DFT results

We ran RPBE on r2SCAN geometries on Al diffusion by exchange with a vacancy in nickel disilicide (NiSi2) (Fm-3m) (on the Si sublattice, in a pair with one Si vacancy) (remark: the same calculation in r2SCAN missed its lab check; an upper bound) and found that its Ea for diffusion at constant cv is 1.32 eV.
We ran PBEsol on r2SCAN geometries on Fe migration by the vacancy mechanism in W2C (P-31m) (on W's site, paired with a vacancy of W) (remark: the same calculation in r2SCAN missed its lab check) and found that its Ea for diffusion at constant cv is 2.49 eV.
When Sb diffusion by exchange with a vacancy in scandium trialuminide (Al3Sc) (Pm-3m) (on the Al sublattice, in a pair with one Al vacancy) is calculated with optB86b-vdW on r2SCAN geometries (remark: the same calculation in r2SCAN missed its lab check), the Ea for diffusion at constant cv is 0.62 eV.
We ran DFT-r2SCAN on Pd diffusion by exchange with a vacancy in dinickel silicide (Ni2Si) (Pnma) (substitutional on the Ni site, paired with a Ni vacancy, b < a < c setting) (remark: this method missed its lab check) and found that its Ea for diffusion at constant cv is 1.28 eV.
We ran RPBE on r2SCAN geometries on Be diffusion by exchange with a vacancy in titanium nitride (TiN) (Fm-3m) (on the Ti sublattice, in a pair with one Ti vacancy) (remark: the same calculation in r2SCAN missed its lab check) and found that its Ea for diffusion at constant cv is 2.65 eV.
When vanadium diffusion by exchange with a vacancy in nickel monoaluminide (NiAl) (Pm-3m) (on the Al sublattice, in a pair with one Al vacancy) is calculated with DFT-r2SCAN (remark: this method missed its lab check), the Ea for diffusion at constant cv is 2.03 eV.
When Cd diffusion by exchange with a vacancy in Mo3Al (Pm-3n) (on the Mo sublattice, in a pair with one Mo vacancy) is calculated with RPBE on r2SCAN geometries (remark: the same calculation in r2SCAN missed its lab check; an upper bound), the Ea for diffusion at constant cv is 2.22 eV.
We ran DFT-r2SCAN on Cu diffusion by exchange with a vacancy in ruthenium monosilicide (RuSi) (Pm-3m) (on the Ru sublattice, in a pair with one Ru vacancy) (remark: this method missed its lab check; an upper bound) and found that its Ea for diffusion at constant cv is 3.62 eV.